Computed values

Calculations on SnAlGa2Li2 [No. 8] with PBEsol yield a density of 4.303 g/cm³, a mean distance to the nearest neighbour of 2.655 Å, a lattice constant a of 15.88 Å, a lattice constant b of 4.366 Å, a lattice constant c of 7.548 Å and a β of the conventional cell of 118.1 °. With r2SCAN, we obtain for Sc2AgNaSe4 [No. 123] a density of 5.202 g/cm³, a mean distance to the nearest neighbour of 2.739 Å, a lattice constant a of 5.592 Å, a lattice constant c of 5.478 Å and a mean distance from Se to its 6 nearest neighbours of 2.777 Å. With PBE, we obtain for Al3GaSb2Bi2 [No. 5] a density of 5.313 g/cm³, a mean distance to the nearest neighbour of 2.724 Å, a lattice constant a of 14.15 Å, a lattice constant b of 6.334 Å, a lattice constant c of 6.334 Å and a β of the conventional cell of 116.6 °. Calculations on Ga2AlInO6 [No. 146] with PBE yield a density of 5.961 g/cm³, a mean distance to the nearest neighbour of 1.956 Å, a lattice constant a of 5.132 Å, a lattice constant c of 13.82 Å, a mean distance from Ga to its 6 nearest neighbours of 2.050 Å and a mean distance from Al to its 6 nearest neighbours of 1.948 Å. With r2SCAN, we obtain for Ga3InHg2Se8 [No. 5] a density of 5.929 g/cm³, a mean distance to the nearest neighbour of 2.472 Å, a lattice constant a of 8.315 Å, a lattice constant b of 10.98 Å, a lattice constant c of 8.328 Å and a β of the conventional cell of 90.02 °. Calculations on TiSiO4 [Pmn21] with PBE yield a density of 4.117 g/cm³, a mean distance to the nearest neighbour of 1.842 Å, a lattice constant a of 2.835 Å, a lattice constant b of 8.992 Å, a lattice constant c of 4.429 Å and a mean distance from Ti to its 6 nearest neighbours of 1.960 Å. Calculations on ScInAlGaO6 [R3] with PBEsol yield a density of 5.609 g/cm³, a mean distance to the nearest neighbour of 1.948 Å, a lattice constant a of 5.167 Å, a lattice constant c of 13.54 Å, a mean distance from In to its 6 nearest neighbours of 2.183 Å and a mean distance from Sc to its 6 nearest neighbours of 2.125 Å. Experimentally, In2MgO4 (Fd-3m) has a = 8.83 Å (H1_1 (spinel type), diffraction). With PBE, we obtain for spinel In2MgO4 a density of 5.696 g/cm³, a mean distance to the nearest neighbour of 2.096 Å, a lattice constant a of 9.051 Å and a mean distance from In to its 6 nearest neighbours of 2.212 Å. Calculations on PtRu [No. 123] with PBEsol yield a density of 17.41 g/cm³, a mean distance to the nearest neighbour of 2.700 Å, a mean distance from Pt to its 12 nearest neighbours of 2.713 Å and a mean distance from Ru to its 12 nearest neighbours of 2.713 Å. Calculations on ordered In1.5Al0.5O3 [No. 146] with r2SCAN yield a density of 6.711 g/cm³, a mean distance to the nearest neighbour of 1.994 Å, a lattice constant a of 5.334 Å, a lattice constant c of 14.08 Å and a mean distance from In to its 6 nearest neighbours of 2.195 Å. With PBE, we obtain for GeHf5N8 [No. 6] a density of 8.191 g/cm³, a mean distance to the nearest neighbour of 2.009 Å, a lattice constant a of 8.106 Å, a lattice constant b of 3.504 Å, a lattice constant c of 8.596 Å and a β of the conventional cell of 116.6 °. Calculations on HfCd2SiO6 [No. 8] with PBEsol yield a density of 7.944 g/cm³, a mean distance to the nearest neighbour of 1.953 Å, a lattice constant a of 13.01 Å, a lattice constant b of 3.068 Å, a lattice constant c of 5.544 Å and a β of the conventional cell of 94.73 °. Calculations on HfGeSn2O8 [No. 71] with PBE yield a density of 7.127 g/cm³, a mean distance to the nearest neighbour of 1.996 Å, a lattice constant a of 6.326 Å, a lattice constant b of 6.717 Å, a lattice constant c of 6.761 Å and a mean distance from Hf to its 6 nearest neighbours of 2.084 Å. With PBE, we obtain for ZnKCs5Se4 [No. 9] a density of 3.995 g/cm³, a mean distance to the nearest neighbour of 3.101 Å, a lattice constant a of 11.01 Å, a lattice constant b of 19.11 Å, a lattice constant c of 8.578 Å and a β of the conventional cell of 91.74 °. With PBE, we obtain for InAlPAs [No. 24] a density of 4.148 g/cm³, a mean distance to the nearest neighbour of 2.467 Å, a lattice constant a of 5.837 Å, a lattice constant b of 5.842 Å, a lattice constant c of 11.63 Å and a mean distance from In to its 4 nearest neighbours of 2.622 Å. With r2SCAN, we obtain for Sc9B3In2Sn [P-3m1] a density of 4.257 g/cm³, a mean distance to the nearest neighbour of 2.529 Å, a lattice constant a of 6.612 Å, a lattice constant c of 8.092 Å, a mean distance from In to its 12 nearest neighbours of 3.304 Å and a mean distance from Sn to its 12 nearest neighbours of 3.308 Å.